Crystal, Symmetry, System, Theory, Remark, Net spin moment of the cell [μB], Largest spin moment on one atom [μB]
monoclinic zinc metavanadate, "C2, no. 5", "neutral Va_Zn, 36 atoms/cell", PBE+U, -, 2.002, 0.151
monoclinic As3Ga5P2, "Cm, no. 8", "neutral Vac_As (site 1 of 2), 30 atoms/cell", PBE0, doubtful, 0.500, 0.085